Simulation summary

formula & space group & system & method & remark & result \\
\hline
Ni2CuIn2 & P3m1 & on the lattice of Ni2AgIn2 & GGA-PBEsol & - & density of states within about 0.2 eV of the Fermi level 0.616 states/eV per atom \\
NaCl-type HgS & - & - & LDA & - & density of states within about 0.2 eV of the Fermi level 0.418 states/eV per atom; mean Fermi velocity 5.620 10⁵ m/s; energy relative to the P3221 structure 38.99 meV/atom \\
Ta$_5$CN$_4$ & R-3m, No. 166 & at a pressure of 3 GPa & GGA-PBEsol & - & density of states within about 0.2 eV of the Fermi level 0.370 states/eV per atom \\
CoB & I4$_1$/amd, No. 141 & (001) plane strained biaxially by -0.5% & HSE & - & density of states within about 0.2 eV of the Fermi level 0.273 states/eV per atom; energy relative to the unstrained cell 0.739 meV/atom; mean in-plane stress, positive in tension -3.099 GPa \\
CoNiCuAl & P4mm, No. 99 & lattice fixed to that of RuNiCuAl & GGA-PBEsol & - & density of states within about 0.2 eV of the Fermi level 1.070 states/eV per atom; mean Fermi velocity 2.246 10⁵ m/s; spin polarisation near the Fermi level -64.15 %; largest spin moment on one atom 1.706 μB \\
L10 AuCu & P4/mmm, No. 123 & - & GGA-PBEsol & - & density of states within about 0.2 eV of the Fermi level 0.278 states/eV per atom; mean Fermi velocity 9.605 10⁵ m/s \\
VCo$_3$ & Pm-3m, No. 221 & (111) plane strained biaxially by +3% & SCAN & - & density of states within about 0.2 eV of the Fermi level 0.642 states/eV per atom; mean Fermi velocity 3.012 10⁵ m/s \\
W$_2$CoNiSi$_2$ & R-3m, No. 166 & - & AM05 & - & density of states within about 0.2 eV of the Fermi level 0.752 states/eV per atom \\
Fe$_2$WCSn & P4/mmm, No. 123 & (001) plane strained biaxially by -1% & GGA-PBEsol & - & density of states within about 0.2 eV of the Fermi level 0.669 states/eV per atom; spin polarisation near the Fermi level -33.97 %; largest spin moment on one atom 1.724 μB; orbital moment of the most magnetic element 0.067 μB; energy relative to the unstrained cell 4.041 meV/atom; mean in-plane stress, positive in tension -5.155 GPa \\
Co$_7$Pd & P-6m2, No. 187 & (10-10) plane strained biaxially by +1% & GGA-PBEsol & - & density of states within about 0.2 eV of the Fermi level 0.859 states/eV per atom; spin polarisation near the Fermi level -63.25 %; largest spin moment on one atom 1.722 μB; energy relative to the unstrained cell 2.744 meV/atom; mean in-plane stress, positive in tension 4.064 GPa \\
AuPt$_5$ & C2/m, No. 12 & at a pressure of 16 GPa & r2SCAN+rVV10 & - & density of states within about 0.2 eV of the Fermi level 1.315 states/eV per atom \\
MoReS$_4$ & - & nanosheet, strained +1.5% along both in-plane axes & GGA-PBEsol & - & density of states within about 0.2 eV of the Fermi level 0.544 states/eV per atom; energy relative to the unstrained cell 3.999 meV/atom; mean in-plane stress, positive in tension 1.578 N/m \\
face-centered cubic Pt & - & -3.6% strain along the [001] axis, no transverse cell relaxation & MN15-L & - & density of states within about 0.2 eV of the Fermi level 1.628 states/eV per atom; mean Fermi velocity 4.461 10⁵ m/s \\
YTaGa & P4/nmm, No. 129 & - & r2SCAN+rVV10 & - & density of states within about 0.2 eV of the Fermi level 0.500 states/eV per atom \\
GeSiC & I4$_1$md, No. 109 & - & LDA & - & density of states within about 0.2 eV of the Fermi level 0.237 states/eV per atom \\
FeCo$_2$Ni$_2$ & R3m, No. 160 & - & HSEsol & doubtful: the run may have ended in a false, metastable or unconverged electronic or spin state & density of states within about 0.2 eV of the Fermi level 0.496 states/eV per atom; spin polarisation near the Fermi level -60.44 %; largest spin moment on one atom 3.063 μB \\
GeC & P3m1, No. 156 & (0001) plane strained biaxially by -2% & r2SCAN+rVV10 & - & density of states within about 0.2 eV of the Fermi level 0.175 states/eV per atom; energy relative to the unstrained cell 11.11 meV/atom; mean in-plane stress, positive in tension -7.061 GPa \\
Ti$_5$Ga$_3$ & Cmmm, No. 65 & - & HISS+SOC & - & density of states within about 0.2 eV of the Fermi level 0.458 states/eV per atom \\
Ti$_5$Ni$_3$ & Im-3m, No. 229 & - & r²SCAN & - & density of states within about 0.2 eV of the Fermi level 1.552 states/eV per atom; shear modulus (Hill average) 21.00 GPa; Young's modulus (Hill average) 60.19 GPa; elastic constant C11 196.8 GPa; elastic constant C12 127.0 GPa; elastic constant C44 14.76 GPa \\
Lu$_3$O & P6$_3$/mcm, No. 193 & (10-10) plane strained biaxially by -1.6% & GGA-PBEsol & - & density of states within about 0.2 eV of the Fermi level 0.931 states/eV per atom; energy relative to the unstrained cell 5.064 meV/atom; mean in-plane stress, positive in tension -2.481 GPa \\
VGe & P2$_1$3, No. 198 & - & r2SCAN+SOC & - & density of states within about 0.2 eV of the Fermi level 0.489 states/eV per atom \\
Ag2As2SeS5 & Cm & at 3 GPa & HSE & - & density of states within about 0.2 eV of the Fermi level 0.302 states/eV per atom \\
Sc4Sb3Se & Pmm2 & - & GGA-PBEsol & - & density of states within about 0.2 eV of the Fermi level 0.431 states/eV per atom \\
BaVO$_3$ & Pm-3m, No. 221 & - & r2SCAN-L & - & density of states within about 0.2 eV of the Fermi level 0.353 states/eV per atom; spin polarisation near the Fermi level 84.99 %; largest spin moment on one atom 1.019 μB \\
V$_5$Ru$_4$Pt & P4/mmm, No. 123 & - & GGA-PBEsol & - & density of states within about 0.2 eV of the Fermi level 1.633 states/eV per atom; spin polarisation near the Fermi level 9.94 %; largest spin moment on one atom 0.298 μB \\
CrPt$_2$Sn & Fm-3m, No. 225 & - & HSE & not the ground state & density of states within about 0.2 eV of the Fermi level 0.382 states/eV per atom; spin polarisation near the Fermi level 15.09 %; largest spin moment on one atom 3.846 μB \\
Sc4FeAl3 & P4/mmm & +2.4% biaxial strain in the (001) plane, other dimensions held & r²SCAN & - & density of states within about 0.2 eV of the Fermi level 0.328 states/eV per atom; mean in-plane stress, positive in tension 4.505 GPa \\
VMo2Se6 & P-31m & - & HSE & - & density of states within about 0.2 eV of the Fermi level 0.231 states/eV per atom \\
CoTi$_3$Cu$_4$ & P4mm, No. 99 & lattice fixed to that of CoNi$_3$Cu$_4$ & GGA-PBEsol & - & density of states within about 0.2 eV of the Fermi level 0.961 states/eV per atom \\
RbKCo4Te4 & C2/m & spins alternating (110) planes & GGA-PBEsol & - & density of states within about 0.2 eV of the Fermi level 1.044 states/eV per atom; largest spin moment on one atom 0.000 μB; energy relative to the ferromagnetic start 9.30 meV per Co atom \\
Mo$_2$As$_3$ & C2/m, No. 12 & (001) plane strained biaxially by -0.8% & LDA & - & density of states within about 0.2 eV of the Fermi level 0.413 states/eV per atom \\
Au2AgPd2Zn2 & C2/m & on the lattice of Au2AgCu2Zn2 & GGA-PBEsol & - & density of states within about 0.2 eV of the Fermi level 0.330 states/eV per atom \\